At the r²SCAN level, the neutral Sn vacancy (V_Sn) in SnGa6Ag (P4/mmm) (32-atom supercell, elemental reference states) shows a formation energy of -0.15 eV.

At the LDA level, the (010) surface of Lu2S2Te (Immm) (10.4 Å film) shows a calculated direct band gap of 1.882 eV.

According to HSEsol, the (010) facet of beta-CdUO4 (thickness t = 7.1 Å) has a calculated band-gap energy of 3.77 eV.

At the r²SCAN level, a neutral Fe-on-Nb antisite in NbFe2Pd (P4/mmm) (32-atom cell, from the pure elements) shows a formation energy of 0.08 eV.

According to GAM, Sb at the Se position (Sb_Se) (site 1 of 7) in Mo3TaSe7Te (P1) (site fraction 1/14) (remark: doubtful: it includes the strain energy of another functional's geometry) has a substitution energy E_sub of 1.68 eV.

At the SOGGA level, Sn at the Ga position (Sn_Ga) (site 2 of 2) in Al5Ga3P8 (Amm2) (site fraction 1/6) (remark: doubtful: it includes the strain energy of another functional's geometry) shows a substitution energy E_sub of 1.49 eV.

According to r²SCAN, the neutral Ti vacancy (V_Ti) (next to 6 Se) in Ti2Hf3S2Se8 (P3m1) (45-atom supercell, elemental reference states) (remark: doubtful: it includes the strain energy of another functional's geometry) has a formation energy of 5.20 eV.

At the PET-OMat-S (machine-learned potential) level, Ga2ScLa (Fm-3m) shows a lowest zone-center optical phonon frequency (negative if imaginary) of 141.1 1/cm.

According to r²SCAN, Ni4PtPdB2 (Pm) has an electronic density of states near the Fermi level (within about 0.4 eV) of 0.703 states/eV per atom.

According to PET-OMat-S (machine-learned potential), a neutral Mo antisite on the Co site (Mo_Co) (site 1 of 3) in Co4MoTa (C2/m) (36-atom supercell, elemental reference states) has a formation energy of 0.63 eV.

At the GGA-PBEsol level, IrPrGe (Pnma) shows a cell volume per atom of 18.8 Å^3/atom.

According to r²SCAN, Cd2Mg2TeS3 (Cm) has a ΔE_f of -1.07 eV atom⁻¹.

At the PBEsol+D3(BJ) level, the (010) facet of Al2Ga3P5 (Imm2) (thickness t = 9.6 Å) shows an E_surf of 1.13 J/m2.

At the HSE06 level, Ag3Zn3Al (P63/m) shows an electronic density of states near the Fermi level (within about 0.4 eV) of 0.209 states/eV per atom.

According to LDA, AlWO4 (P21/c) has an electronic density of states near the Fermi level (within about 0.4 eV) of 0.461 states/eV per atom.

At the GGA-PBEsol level, Hg3Cd2Te5 (Imm2) shows a ΔE_f of -0.24 eV atom⁻¹.

At the r²SCAN level, a neutral Ga vacancy (4-fold site) in Ga3S4 (I41/amd) (28-atom cell, S-rich) (remark: doubtful: it includes the strain energy of another functional's geometry) shows a formation energy of -2.70 eV.

At the mBJ level, Al8C2S3O5 (P1) shows a calculated band-gap energy of 3.98 eV.

According to GGA-PBEsol, neutral interstitial Ti (Ti_i) in Ir2Ti2La (I4/mmm) (25-atom supercell, elemental reference states) has a formation energy of 1.84 eV.

At the r²SCAN+D3(BJ) level, the (11-20) facet of Zn2BeSe2Te (P3m1) (thickness t = 8.0 Å) shows a calculated direct band gap of 2.605 eV.

At the optPBE-vdW level, In at the Sb position (In_Sb) in Pd6YSb (P4/mmm) (site fraction 1/4) shows a substitution energy E_sub of -0.73 eV.

According to r²SCAN, VZr2S4Te2 (Cm) (remark: doubtful: it includes the strain energy of another functional's geometry) has a ΔE_f of -1.29 eV atom⁻¹.

At the HSE06 level, Tl3Cs2IBr4 (Cm) shows a ΔE_f of -1.32 eV atom⁻¹.

At the LDA level, a (10-10)-oriented film of Al3NiSc3Si2 (roughly 11 angstroms thick, using the ordered phase's crystallographic axes, outermost scandium atoms replaced by yttrium) shows an electronic density of states near the Fermi level (within about 0.2 eV) of 0.331 states/eV per atom.